Simulation summary

Task: estimate the RPBE ΔSCF on r²SCAN+rVV10 geometries result for a surface Co atom (bonded to 9 Co, and to Cl and Ta of the adsorbate; 0.1 Å above the adsorbate-free surface's top heavy atom) beside the adsorbed product of the step TaCl5 → TaCl4* + Cl* on clean (0001) surface of cobalt (coverage 1.19 × 10¹⁴ cm⁻²) (remark: its lab check passed, but had no case like this; the product may have lower forms; about the mean of a spin-split line).
Answer: Co 2p3/2 core-level shift with respect to the substrate line -0.17 eV